α-cristobalite SiO$_2$(101) slab with 4.9 single Si–OH groups per square nanometer of surface, reaction O-GaEt2* + H2 → O-GaHEt* + C2H6 (co-reactant's ligand exchange; following O-H* + GaEt3 → O-GaEt2* + C2H6; the grafted Ga is bonded to one O and one OH of the surface), slab area 1.63 nm² per cell
functional: rev-vdW-DF2//r2SCAN+rVV10
remark: r2SCAN+rVV10 missed its lab check on barriers
activation barrier (from the adsorbed state): 1.84 eV
transition-state energy (relative to the separated reactants): 1.76 eV
reverse barrier (from the adsorbed products): 2.33 eV
overall barrier (largest rise from any state to a later one, desorption included): 1.84 eV